Relaxed structures from a DFT study of interstitial Co at the perfect screw dislocation in Ge (Fd-3m)

They can include metastable forms and reference structures, such as a clean host or a free molecule. Learned potentials proposed many of the starting structures, and made any amorphous part.

The defect in the dipole's cell (CoGe576, charge +1, net moment 2 μB), relaxed in r2SCAN:
577
Lattice="21.2816 -19.7002 2.0054 20.7081 19.7002 -2.014 0 0 16.0607" pbc="T T T"
Ge 30.173 10.251 -1.003
Ge 27.839 9.48 -0.774
Ge 13.868 6.9 -0.66
Ge 13.872 9.358 -0.726
Ge 25.522 6.194 -0.562
Ge 16.189 10.2 -0.584
Ge 23.177 10.284 -0.567
Ge 16.187 12.661 -0.554
Ge 25.49 13.589 -0.607
Ge 18.555 6.136 -0.489
Ge 20.869 6.981 -0.478
Ge 20.86 9.441 -0.523
Ge 23.17 12.746 -0.516
Ge 18.505 13.49 -0.476
Ge 18.513 15.95 -0.387
Ge 18.587 3.679 -0.343
Ge 20.806 16.828 -0.317
Ge 20.721 19.282 -0.058
Ge 14.191 -0.474 0.049
Ge 16.449 0.379 -0.033
Ge 40.815 0.409 0.002
Ge 5.841 0.473 0.084
Ge 30.063 0.552 0.287
Ge 25.745 -3.664 0.408
Ge 14.116 -2.938 0.373
Ge 5.717 2.921 0.373
Ge 36.071 3.627 0.398
Ge 33.756 2.762 0.525
Ge 28.06 -2.815 0.55
Ge 8.05 3.67 0.629
Ge 11.827 -6.295 0.747
Ge 11.837 -3.875 0.668
Ge 8.046 6.15 0.732
Ge 30.458 -6.973 0.868
Ge 31.349 6.97 0.88
Ge 10.358 9.418 1.009
Ge 31.359 9.432 0.953
Ge 9.474 -6.988 1.084
Ge 10.361 6.95 1.09
Ge 32.773 -6.172 1.226
Ge 28.996 6.28 1.215
Ge 12.697 10.187 1.235
Ge 32.771 -3.694 1.33
Ge 28.984 3.86 1.294
Ge 26.678 10.289 1.286
Ge 26.677 12.757 1.347
Ge 7.067 -2.775 1.439
Ge 12.754 2.798 1.404
Ge 15.051 6.105 1.398
Ge 17.364 9.396 1.439
Ge 24.352 9.47 1.422
Ge 22.043 6.166 1.537
Ge 17.372 6.938 1.491
Ge 24.357 7.011 1.457
Ge 19.681 10.238 1.484
Ge 19.675 12.698 1.528
Ge 15.015 13.462 1.45
Ge 21.987 13.544 1.519
Ge 4.753 -3.643 1.562
Ge 35.101 -2.929 1.583
Ge 26.706 2.921 1.588
Ge 15.072 3.644 1.55
Ge 10.756 -0.567 1.673
Ge 19.761 2.856 1.701
Ge 22.067 3.707 1.677
Ge 21.956 16 1.664
Ge 34.976 -0.486 1.87
Ge 26.63 0.457 1.911
Ge 17.541 -0.454 2.036
Ge 24.373 -0.398 1.994
Ge 2.296 0.442 1.988
Ge 12.973 0.369 1.964
Ge 19.842 0.403 1.982
Ge 37.289 0.378 1.974
Ge 6.977 -0.34 2.114
Ge 20.043 -16.836 2.273
Ge 22.349 -15.982 2.296
Ge 22.234 -3.699 2.303
Ge 17.595 -2.91 2.278
Ge 24.538 -2.844 2.346
Ge 22.322 -13.524 2.433
Ge 19.954 -7.001 2.439
Ge 22.268 -6.157 2.449
Ge 15.288 -3.755 2.383
Ge 37.259 2.827 2.352
Ge 4.548 3.742 2.387
Ge 17.657 -12.764 2.476
Ge 24.637 -12.684 2.51
Ge 17.648 -10.302 2.528
Ge 24.633 -10.224 2.544
Ge 19.966 -9.46 2.484
Ge 15.301 -6.212 2.523
Ge 15.336 -13.604 2.569
Ge 26.951 -6.923 2.619
Ge 10.627 -2.892 2.614
Ge 12.985 -9.495 2.736
Ge 26.95 -9.381 2.684
Ge 12.989 -7.045 2.741
Ge 29.294 -3.654 2.685
Ge 32.543 3.638 2.663
Ge 29.289 -6.127 2.81
Ge 9.201 3.007 2.763
Ge 32.545 6.109 2.806
Ge 30.093 0.597 2.928
Ge 9.105 0.597 3.047
Ge 30.175 10.266 3.018
Ge 33.978 -7.059 3.229
Ge 8.301 -6.13 3.163
Ge 30.192 3.005 3.215
Ge 11.549 6.112 3.17
Ge 8.318 -3.656 3.282
Ge 31.601 -2.884 3.344
Ge 11.554 3.641 3.315
Ge 27.844 7.02 3.287
Ge 13.862 9.394 3.298
Ge 27.845 9.48 3.273
Ge 13.872 6.928 3.363
Ge 16.19 10.198 3.433
Ge 23.174 10.275 3.446
Ge 25.487 13.576 3.395
Ge 18.547 6.128 3.524
Ge 25.523 6.201 3.462
Ge 20.863 6.972 3.532
Ge 20.857 9.431 3.488
Ge 16.181 12.655 3.465
Ge 23.17 12.735 3.496
Ge 18.489 13.498 3.542
Ge 36.279 -3.777 3.579
Ge 38.614 -2.941 3.646
Ge 3.551 -2.837 3.633
Ge 16.264 2.817 3.617
Ge 25.539 3.743 3.59
Ge 23.235 2.893 3.707
Ge 18.576 3.669 3.668
Ge 18.488 15.96 3.685
Ge 20.787 16.838 3.707
Ge 38.54 -0.44 3.922
Ge 27.966 -0.343 3.863
Ge 3.384 -0.393 3.983
Ge 21.004 -0.422 4.021
Ge 16.31 0.371 3.988
Ge 23.286 0.438 3.99
Ge 33.965 0.368 4.004
Ge 40.851 0.401 3.998
Ge 20.709 19.286 3.992
Ge 13.991 -0.49 4.099
Ge 5.642 0.46 4.066
Ge 23.525 -16.805 4.275
Ge 18.864 -16.025 4.315
Ge 18.763 -3.731 4.303
Ge 21.069 -2.877 4.278
Ge 31.747 -0.567 4.301
Ge 18.789 -6.189 4.44
Ge 25.738 -3.642 4.421
Ge 14.114 -2.938 4.388
Ge 5.715 2.923 4.39
Ge 36.058 3.652 4.416
Ge 18.833 -13.564 4.462
Ge 25.808 -13.502 4.52
Ge 21.151 -12.72 4.451
Ge 21.14 -10.259 4.494
Ge 23.46 -9.417 4.536
Ge 16.475 -7.029 4.518
Ge 23.451 -6.955 4.483
Ge 28.053 -2.777 4.537
Ge 14.163 -12.784 4.624
Ge 16.479 -9.488 4.552
Ge 25.771 -6.109 4.58
Ge 11.781 -3.688 4.644
Ge 33.744 2.798 4.578
Ge 28.129 -12.688 4.695
Ge 14.164 -10.328 4.692
Ge 28.127 -10.231 4.708
Ge 11.782 -6.167 4.748
Ge 7.994 3.86 4.685
Ge 8.002 6.28 4.763
Ge 30.458 -6.99 4.889
Ge 31.355 6.951 4.882
Ge 30.456 -9.451 4.964
Ge 10.363 9.427 5.026
Ge 31.356 9.418 4.961
Ge 9.468 -6.968 5.11
Ge 10.357 6.966 5.099
Ge 32.819 -6.316 5.227
Ge 29.041 6.151 5.244
Ge 32.767 -3.898 5.297
Ge 29.04 3.672 5.348
Ge 12.693 10.207 5.283
Ge 26.66 10.314 5.299
Ge 7.079 -2.817 5.419
Ge 15.05 6.088 5.411
Ge 24.346 9.47 5.439
Ge 26.66 12.77 5.367
Ge 12.765 2.759 5.452
Ge 17.371 6.931 5.509
Ge 24.348 7.011 5.473
Ge 17.365 9.393 5.457
Ge 19.684 10.236 5.496
Ge 19.68 12.698 5.536
Ge 15.019 13.469 5.464
Ge 21.995 13.546 5.529
Ge 4.761 -3.663 5.563
Ge 35.053 -2.96 5.609
Ge 26.708 2.921 5.604
Ge 15.081 3.621 5.569
Ge 22.034 6.17 5.551
Co 37.442 -2.13 5.749
Ge 9.074 0.55 5.689
Ge 19.753 2.858 5.712
Ge 22.058 3.712 5.688
Ge 21.967 16.006 5.671
Ge 35.173 -0.467 5.936
Ge 26.831 0.473 5.892
Ge 17.535 -0.457 6.001
Ge 6.859 -0.389 5.979
Ge 24.512 -0.39 6.002
Ge 19.818 0.402 5.97
Ge 37.448 0.432 6.013
Ge 12.855 0.325 6.128
Ge 2.301 0.441 6.056
Ge 20.048 -16.842 6.28
Ge 22.356 -15.993 6.306
Ge 22.245 -3.689 6.322
Ge 17.587 -2.911 6.283
Ge 22.327 -13.533 6.446
Ge 15.283 -3.76 6.401
Ge 24.557 -2.836 6.373
Ge 37.274 2.882 6.365
Ge 4.544 3.742 6.4
Ge 17.658 -12.753 6.494
Ge 24.643 -12.691 6.525
Ge 17.651 -10.293 6.545
Ge 19.969 -9.452 6.502
Ge 19.959 -6.993 6.458
Ge 15.301 -6.218 6.53
Ge 22.276 -6.149 6.466
Ge 15.338 -13.586 6.596
Ge 24.632 -10.232 6.558
Ge 26.948 -6.951 6.627
Ge 9.203 2.874 6.63
Ge 12.978 -9.495 6.719
Ge 26.958 -9.418 6.692
Ge 12.979 -7.035 6.705
Ge 29.263 -3.662 6.675
Ge 32.503 3.641 6.713
Ge 29.272 -6.133 6.821
Ge 10.629 -3.021 6.777
Ge 32.523 6.116 6.83
Ge 31.715 -0.61 6.941
Ge 30.173 10.251 7.027
Ge 10.727 -0.612 7.062
Ge 8.28 -6.126 7.189
Ge 31.613 -3.018 7.241
Ge 11.529 6.107 7.177
Ge 33.973 -7.035 7.306
Ge 8.279 -3.657 7.331
Ge 11.514 3.634 7.298
Ge 27.834 7.029 7.251
Ge 13.871 9.358 7.307
Ge 27.839 9.48 7.256
Ge 30.193 2.878 7.378
Ge 13.867 6.9 7.371
Ge 16.187 10.201 7.447
Ge 25.49 13.589 7.423
Ge 18.555 6.136 7.543
Ge 25.522 6.194 7.468
Ge 20.86 9.441 7.507
Ge 23.177 10.284 7.463
Ge 16.184 12.662 7.484
Ge 23.17 12.746 7.516
Ge 36.259 -3.772 7.625
Ge 3.572 -2.84 7.635
Ge 16.282 2.825 7.644
Ge 25.534 3.738 7.608
Ge 20.869 6.981 7.552
Ge 18.504 13.485 7.558
Ge 23.227 2.892 7.713
Ge 18.587 3.679 7.688
Ge 18.509 15.938 7.748
Ge 20.802 16.828 7.717
Ge 38.612 -2.928 7.779
Ge 33.838 0.323 7.899
Ge 3.526 -0.392 8.009
Ge 20.98 -0.422 8.009
Ge 27.851 -0.387 8.026
Ge 38.54 -0.443 8.023
Ge 16.448 0.379 7.997
Ge 23.281 0.435 7.955
Ge 40.829 0.411 8.03
Ge 20.722 19.282 7.979
Ge 14.191 -0.474 8.079
Ge 5.843 0.472 8.115
Ge 23.518 -16.802 8.302
Ge 18.887 -16.012 8.328
Ge 18.755 -3.726 8.314
Ge 21.061 -2.876 8.289
Ge 30.066 0.554 8.32
Ge 25.748 -3.664 8.44
Ge 14.116 -2.938 8.403
Ge 5.717 2.921 8.403
Ge 36.063 3.638 8.445
Ge 18.842 -13.554 8.474
Ge 25.81 -13.5 8.545
Ge 21.157 -12.716 8.462
Ge 21.144 -10.258 8.507
Ge 23.461 -9.419 8.549
Ge 16.466 -7.029 8.535
Ge 23.451 -6.96 8.498
Ge 18.781 -6.186 8.454
Ge 14.146 -12.771 8.645
Ge 16.473 -9.488 8.569
Ge 25.771 -6.125 8.593
Ge 28.066 -2.815 8.587
Ge 33.752 2.765 8.559
Ge 14.145 -10.303 8.706
Ge 11.838 -3.876 8.698
Ge 8.05 3.67 8.659
Ge 28.124 -12.665 8.762
Ge 28.125 -10.211 8.755
Ge 11.827 -6.295 8.777
Ge 8.046 6.149 8.762
Ge 30.459 -6.972 8.9
Ge 31.349 6.972 8.91
Ge 30.462 -9.44 8.981
Ge 10.359 9.418 9.04
Ge 31.359 9.433 8.982
Ge 9.474 -6.987 9.114
Ge 10.361 6.951 9.121
Ge 28.995 6.28 9.246
Ge 32.774 -6.171 9.262
Ge 28.984 3.861 9.325
Ge 12.696 10.189 9.267
Ge 26.678 10.289 9.316
Ge 32.772 -3.692 9.369
Ge 12.754 2.798 9.435
Ge 15.051 6.105 9.428
Ge 26.677 12.757 9.377
Ge 7.067 -2.775 9.468
Ge 17.371 6.94 9.522
Ge 24.357 7.011 9.487
Ge 17.363 9.4 9.472
Ge 24.352 9.47 9.453
Ge 19.681 10.237 9.516
Ge 15.01 13.479 9.479
Ge 21.986 13.544 9.549
Ge 4.753 -3.643 9.593
Ge 35.098 -2.925 9.637
Ge 26.706 2.921 9.618
Ge 15.072 3.644 9.581
Ge 22.043 6.167 9.567
Ge 19.675 12.695 9.564
Ge 10.756 -0.568 9.704
Ge 19.761 2.856 9.732
Ge 22.067 3.707 9.707
Ge 21.958 16.001 9.698
Ge 34.975 -0.482 9.926
Ge 26.631 0.457 9.941
Ge 24.374 -0.398 10.023
Ge 2.297 0.441 10.018
Ge 12.973 0.369 9.994
Ge 19.842 0.403 10.012
Ge 37.288 0.383 10.028
Ge 17.541 -0.454 10.066
Ge 6.977 -0.341 10.146
Ge 20.042 -16.834 10.308
Ge 22.35 -15.982 10.328
Ge 22.234 -3.699 10.333
Ge 17.595 -2.911 10.308
Ge 15.287 -3.755 10.413
Ge 24.54 -2.844 10.377
Ge 37.257 2.833 10.391
Ge 4.547 3.741 10.418
Ge 22.322 -13.523 10.464
Ge 17.657 -12.761 10.508
Ge 24.637 -12.684 10.541
Ge 19.966 -9.459 10.514
Ge 19.954 -7 10.469
Ge 22.269 -6.156 10.479
Ge 15.334 -13.594 10.602
Ge 17.648 -10.3 10.559
Ge 24.633 -10.224 10.574
Ge 26.954 -6.922 10.65
Ge 15.301 -6.212 10.553
Ge 10.627 -2.893 10.644
Ge 26.951 -9.38 10.715
Ge 29.307 -3.654 10.722
Ge 32.542 3.645 10.697
Ge 12.985 -9.495 10.767
Ge 12.989 -7.045 10.772
Ge 29.292 -6.128 10.844
Ge 9.202 3.007 10.793
Ge 32.543 6.114 10.836
Ge 30.093 0.597 10.963
Ge 30.175 10.266 11.048
Ge 9.106 0.597 11.078
Ge 8.301 -6.131 11.193
Ge 30.192 3.005 11.246
Ge 11.549 6.113 11.2
Ge 33.979 -7.057 11.266
Ge 8.318 -3.656 11.312
Ge 11.554 3.642 11.345
Ge 27.844 7.02 11.318
Ge 13.864 9.396 11.328
Ge 27.845 9.48 11.303
Ge 31.616 -2.892 11.396
Ge 13.873 6.93 11.394
Ge 25.487 13.576 11.425
Ge 25.522 6.201 11.492
Ge 20.857 9.431 11.519
Ge 16.189 10.21 11.463
Ge 23.174 10.275 11.476
Ge 16.182 12.669 11.497
Ge 23.17 12.735 11.526
Ge 36.28 -3.764 11.629
Ge 16.264 2.817 11.648
Ge 25.539 3.743 11.62
Ge 18.547 6.129 11.554
Ge 20.864 6.972 11.563
Ge 18.496 13.512 11.574
Ge 38.581 -2.906 11.739
Ge 3.552 -2.837 11.662
Ge 23.235 2.893 11.737
Ge 18.576 3.669 11.699
Ge 18.477 15.972 11.715
Ge 20.781 16.828 11.738
Ge 27.965 -0.343 11.893
Ge 3.382 -0.393 12.016
Ge 38.539 -0.448 11.969
Ge 16.31 0.371 12.019
Ge 23.287 0.439 12.019
Ge 40.839 0.407 12.022
Ge 20.698 19.282 12.019
Ge 13.991 -0.49 12.129
Ge 21.004 -0.422 12.051
Ge 33.957 0.378 12.056
Ge 5.64 0.46 12.097
Ge 23.525 -16.806 12.307
Ge 18.763 -3.731 12.333
Ge 21.069 -2.877 12.308
Ge 31.744 -0.567 12.336
Ge 18.864 -16.023 12.351
Ge 14.113 -2.938 12.418
Ge 5.714 2.922 12.421
Ge 18.834 -13.563 12.493
Ge 21.151 -12.719 12.482
Ge 21.141 -10.258 12.524
Ge 16.475 -7.028 12.548
Ge 23.452 -6.954 12.513
Ge 18.79 -6.189 12.47
Ge 25.74 -3.642 12.451
Ge 36.064 3.651 12.463
Ge 25.808 -13.502 12.551
Ge 16.479 -9.487 12.583
Ge 23.46 -9.417 12.566
Ge 25.772 -6.109 12.61
Ge 28.056 -2.778 12.568
Ge 33.745 2.807 12.609
Ge 14.163 -12.781 12.659
Ge 28.129 -12.687 12.725
Ge 14.164 -10.327 12.724
Ge 28.128 -10.23 12.739
Ge 11.78 -3.688 12.675
Ge 7.993 3.859 12.715
Ge 11.782 -6.167 12.779
Ge 8.001 6.279 12.793
Ge 30.464 -6.988 12.921
Ge 31.355 6.953 12.914
Ge 30.457 -9.449 12.995
Ge 31.356 9.419 12.992
Ge 9.467 -6.968 13.141
Ge 10.356 6.966 13.129
Ge 10.363 9.426 13.056
Ge 32.818 -6.3 13.259
Ge 32.827 -3.88 13.338
Ge 29.041 6.152 13.274
Ge 12.692 10.207 13.312
Ge 26.66 10.314 13.33
Ge 7.08 -2.817 13.449
Ge 29.04 3.673 13.379
Ge 15.051 6.089 13.441
Ge 26.66 12.77 13.397
Ge 12.765 2.759 13.482
Ge 17.37 6.934 13.538
Ge 24.348 7.011 13.504
Ge 17.364 9.396 13.484
Ge 24.345 9.471 13.47
Ge 19.684 10.236 13.526
Ge 15.012 13.48 13.5
Ge 4.762 -3.663 13.593
Ge 35.104 -2.939 13.635
Ge 26.708 2.921 13.634
Ge 15.081 3.622 13.6
Ge 22.034 6.17 13.582
Ge 19.68 12.697 13.564
Ge 21.995 13.547 13.559
Ge 9.073 0.55 13.719
Ge 19.753 2.858 13.742
Ge 22.059 3.712 13.719
Ge 21.973 16.008 13.697
Ge 26.83 0.473 13.922
Ge 17.536 -0.457 14.031
Ge 35.185 -0.477 13.959
Ge 6.858 -0.389 14.009
Ge 24.511 -0.39 14.032
Ge 19.818 0.403 14
Ge 37.44 0.382 14.038
Ge 2.291 0.438 14.086
Ge 12.855 0.325 14.158
Ge 20.05 -16.84 14.316
Ge 22.356 -15.991 14.338
Ge 17.587 -2.911 14.314
Ge 15.283 -3.76 14.432
Ge 22.245 -3.689 14.352
Ge 24.556 -2.836 14.402
Ge 37.278 2.825 14.392
Ge 4.543 3.741 14.43
Ge 22.328 -13.532 14.477
Ge 17.658 -12.752 14.526
Ge 19.969 -9.452 14.532
Ge 19.96 -6.993 14.488
Ge 22.276 -6.148 14.496
Ge 15.339 -13.589 14.628
Ge 24.643 -12.69 14.555
Ge 17.651 -10.293 14.576
Ge 24.632 -10.232 14.588
Ge 15.301 -6.218 14.56
Ge 26.958 -9.418 14.723
Ge 12.979 -7.035 14.736
Ge 26.947 -6.952 14.657
Ge 29.265 -3.663 14.705
Ge 9.203 2.874 14.66
Ge 32.503 3.643 14.743
Ge 12.978 -9.495 14.751
Ge 29.271 -6.133 14.85
Ge 10.629 -3.021 14.808
Ge 32.523 6.117 14.861
Ge 31.713 -0.615 14.975
Ge 10.727 -0.612 15.093
Ge 8.28 -6.127 15.219
Ge 11.529 6.107 15.207
Ge 33.973 -7.036 15.33
Ge 31.617 -3.025 15.258
Ge 11.513 3.634 15.328
Ge 27.834 7.03 15.281
Ge 8.278 -3.658 15.362
Ge 30.194 2.877 15.409
Ge 36.276 -3.764 15.636
Ge 25.534 3.738 15.639
Ge 38.575 -2.904 15.739
Ge 3.576 -2.84 15.665
Ge 16.282 2.825 15.674
Ge 23.227 2.892 15.743
Ge 33.841 0.329 15.902
Ge 38.534 -0.452 16.032
Ge 3.523 -0.392 16.037
Ge 20.98 -0.422 16.039
Ge 23.281 0.435 15.985
Ge 27.847 -0.386 16.056
Ge 23.518 -16.804 16.333
Ge 18.755 -3.726 16.344
Ge 21.061 -2.875 16.319
Ge 18.874 -16.017 16.359
Ge 18.841 -13.561 16.504
Ge 21.155 -12.718 16.492
Ge 21.143 -10.26 16.537
Ge 23.45 -6.961 16.529
Ge 18.781 -6.186 16.484
Ge 25.81 -13.501 16.575
Ge 16.473 -9.488 16.6
Ge 23.46 -9.42 16.58
Ge 16.466 -7.029 16.565
Ge 25.769 -6.126 16.622
Ge 14.148 -12.772 16.677
Ge 14.146 -10.304 16.737
Ge 28.124 -12.665 16.792
Ge 28.125 -10.212 16.785
Ge 30.462 -9.44 17.011
